* adsorbed RuF on the mixed Ru/Si-terminated (110) surface of CsCl-type RuSi with a precoverage of 4.1 F atoms per nm², periodic surface cell of 0.97 square nanometres: rev-vdW-DF2 Bader net charge Q$_{ads}$ -0.69 e, work function change upon adsorption, ΔΦ 0.45 eV, highest adsorbate normal-mode frequency (harmonic approximation) 631 cm⁻¹
* WOCl$_{4}$ on an otherwise clean Mo(110) surface, molecularly adsorbed at 0.89 per nm²: r2SCAN+rVV10 (remark: partly dissociated, with a bond stretched by over 18%; at best metastable, as a reacted form is lower in r2SCAN+rVV10) sum of the net atomic Bader charges over the adsorbate -2.33 e, adsorption-induced work function change 0.46 eV
* SiH$_{2}$CH$_{3}$ adsorbed on Si-terminated TaSi$_{2}$(10$\bar{1}$2) precovered with 9.2 Cl per nm², periodic surface cell of 1.53 square nanometres: rev-vdW-DF2 (remark: the surface itself rearranges; the layer rearranges into a higher form than its reference, and a lower one may exist; an adsorbed state may be short-lived; the layer has a lower arrangement that the search missed; may include a further rebuilding of the surface; the layer is metastable) Bader net charge Q$_{ads}$ 0.40 e, work function change upon adsorption, ΔΦ -0.45 eV, highest adsorbate normal-mode frequency (harmonic approximation) 3042 cm⁻¹
* cyclo-C(CHC)CH(O)CHCHCH adsorbed on Rh(100): rev-vdW-DF2 Bader net charge Q$_{ads}$ -0.88 e, work-function difference between the surface with and without the adsorbate, one adsorbate per 1.16 nm² -0.85 eV, highest adsorbate normal-mode frequency (harmonic approximation) 3084 cm⁻¹
* IrCl(CO)$_{3}$ on the (111) surface of iridium precovered with 3.9 C$_{2}$H$_{5}$ species per nm², periodic surface cell of 1.03 square nanometres: rev-vdW-DF2 (remark: the layer rearranges into a higher form than its reference, and a lower one may exist; an adsorbed state may be short-lived; it may split as it lands) Bader net charge Q$_{ads}$ -0.65 e, work function change upon adsorption, ΔΦ 0.60 eV, highest adsorbate normal-mode frequency (harmonic approximation) 1991 cm⁻¹